1. TmMoO4F (P21/c): r2SCAN+rVV10 mean atomic volume 13.2 Å^3/atom